{"formula": "Pb0.633Rh0.367Se", "sg": "Fm-3m", "case": "random alloy", "xc": "r2SCAN+rVV10", "remark": "The cell didn't keep the structure that is given, since its atoms moved up to 1.2 Å from their sites and it was strained by 4%, so its values are those of a distorted form", "mean atomic volume [A^3/atom]": 24.2}
{"formula": "AcCl3", "sg": "P6_3/m, No. 176", "case": "Ac monovacancy, in the growth limit that most favours this defect", "xc": "r2SCAN+rVV10 with HSE06 band edges", "remark": "further charges may be stable", "formation energy in the -3 charge state with the Fermi level at the valence band maximum [eV]": 11.24}